First-principles data

ordered W0.5Mo0.5Se2, neutral Mo vacancy defect (VMo) in a sheet, 36-site supercell, all Δμ = 0 relative to the elemental phases
functional: r2SCAN meta-GGA
remark: doubtful: it includes the strain energy of another functional's geometry
ΔE_f: 6.07 eV